Calculated properties

We ran HSE06 hybrid DFT on MoCu (space group Pm-3m) (remark: doubtful: it includes the strain energy of another functional's geometry) and found that its E − E(Pmma) is 309.1 meV/atom.
When Ti4CoCu8Al3 (space group P4/mmm) is calculated with GGA-PBEsol, the magnetic moment per atom is 0.22 Bohr magnetons per atom.
We ran GGA-PBEsol on Li4Sr4As3P (space group Pm) and found that its hole effective mass (harmonic mean over directions) is 0.300 m0.
When CaCu2O3 (space group Pmmn) (+0.5% biaxial strain in the (001) plane) is calculated with HSE06 hybrid DFT, the average DOS within approximately ±0.4 eV of the Fermi level is 0.201 states/eV per atom, the strain energy is 0.405 meV/atom and the avg. in-plane stress (+ = tension) is 0.993 GPa.